First-principles data

An ultrathin sheet of MoSe2 (two layers, parallel, Se over Se) was studied in r2SCAN meta-GGA, where its EA equals 3.95 eV.
Within DFT (PBEsol), TiAlW4 (Cmme) (2 + 2 superlattice) is found to have an average volume per atom of 15.5 Å³ per atom.
Nb3In (Pm-3n, no. 223) was studied in DFT (PBEsol), where its formation energy equals -0.01 eV per atom.
Within DFT-LDA, Al4P3N (Amm2) is found to have an average volume per atom of 17.2 Å³ per atom.